Formula, Symmetry, System, Method, Remark, Result, experimental value
Sn4GeSi3, Pmm2, "arsenic-for-silicon substitution (site 1 of 3), 16.7% As substitution", PBE0, "doubtful: a missing or small moment may come from starting with too little spin, or none", calculated E_gap (HOMO-LUMO) 0.000 eV; total magnetization of the cell 0.000 Bohr magnetons; largest on-site spin moment 0.000 Bohr magnetons, -
cadmium zinc tin oxide (CdZnSnO4), Imma, -, PBEsol+U, -, calculated energy gap 0.26 eV, -
Na2Sb4O11, R-3c, -, r2SCAN meta-GGA, -, unit-cell edge length a 6.235 Å; unit-cell parameter c 35.65 Å, -
intermetallic W4Mo3(110) slab, I4/mmm, 4.4 Å slab, EAM (force field), -, surface energy σ 2.39 J/m2, -
intermetallic FeNi2Pt, P4/mmm, -, DFT (PBEsol), -, calculated energy gap 0.00 eV, -
Al4As3P, Pm, -, DFT (PBE), doubtful: the gap is so narrow that the bands may be inverted, hole conductivity effective mass (directional harmonic mean) 0.247 m0, -
magnesium cadmium zinc oxide (MgCdZn2O4), Cm, -, DFT (PBEsol), -, CBM effective mass 0.16 m0, -
WSO6, R-3, -, PET-MAD-S 1.6 (machine-learned potential), -, V/N 9.9 Å^3/atom, -
intermetallic Co2PtNi9, P-3m1, -, DFT (PBE), -, V/N 11.4 Å^3/atom, -
magnesium oxide (MgO), -, "(110)-oriented surface, 22.5 Å slab", DFT (PBEsol), -, valence band maximum below the vacuum level 4.75 eV, MgO (Fm-3m): ionisation energy 6.7 eV (MIES)
Zr2N2ClBr, -, 2D sheet, HSEsol, doubtful, valence band maximum below the vacuum level 7.40 eV, -
W2Nb2Se5Te3, P3m1, "neutral vacant selenium site (site 3 of 5), 36-atom simulation cell", rev-vdW-DF2, -, mean outward relaxation of the nearest neighbours around the defect -0.117 Å; maximum atomic displacement in the host lattice 0.140 Å, -